DFT results

Q: What does HSE06 give for Co2SiGe2 (P-3m1)?
A: The incompressibility is 180 GPa.

Task: estimate the r2SCAN result for ordered Sn0.875Si0.125 (R3m) (-0.75% equibiaxial strain in (11-20)).
Answer: strain along the (11-20) plane normal 0.462 %

Task: estimate the r2SCAN result for Ga4Se3S5 (P1) (+1.2% biaxial strain in the (001) plane).
Answer: theoretical energy band gap 1.2 eV

Task: estimate the HSE06 result for VTaNbIr (F-43m) (on the lattice of TiTaNbIr).
Answer: theoretical energy band gap 0.0 eV